{"formula": "O adatom on GaN(0001) with 3/4 of the top-layer Ga atoms capped by OH and 1/4 by H2O", "case": "0.95/nm² coverage", "xc": "r²SCAN+rVV10", "remark": "the slab has an unscreened polarization field; the surface is metastable, as it has a lower form; a bond of the surface opens", "shortest bond from adsorbate O to surface Ga [Å]": 1.81, "shortest bond from adsorbate O to surface N [Å]": 1.50}